Computed values

When trigonal AlB$_{2}$N$_{3}$ (P3m1) (ε$_{biax}$ = +2% in the (11$\bar{2}$0) plane) is calculated with evGW0@r2SCAN, the computed band gap is 4.6 eV.
When tetragonal Ba$_{4}$AsBiO (I4mm) is calculated with HISS, the computed band gap is 1.3 eV.
When orthorhombic Zn$_{2}$GeO$_{4}$ (zinc orthogermanate) (Cmmm) (using the Zn$_{2}$SnO$_{4}$ cell parameters) is calculated with mTASK, the computed band gap is 2.1 eV. As measured, unstrained Zn2GeO4 (R-3) has a band gap of 4.9 eV (300 K).
When HfZrS4 (P-3m1) (1 + 1 superlattice) is calculated with LDA, the computed band gap is 0.5 eV.
We ran LDA on rhombohedral CsYTlInI$_{6}$ (R3) and found that its computed band gap is 2.5 eV.
We ran HSE06 on monoclinic Sn$_{3}$GeO$_{8}$ (C2/m) and found that its computed band gap is 2.9 eV.
When tetragonal BeZn$_{3}$Te$_{4}$ (P$\bar{4}$m2) (ε$_{biax}$ = -2.4% in the (100) plane) is calculated with HSE06, the computed band gap is 2.4 eV.
We ran PBEsol on trigonal Cd$_{3}$Hg$_{2}$Zn$_{3}$S$_{8}$ (P3m1) (ε$_{biax}$ = -1% in the (0001) plane) and found that its computed band gap is 0.5 eV.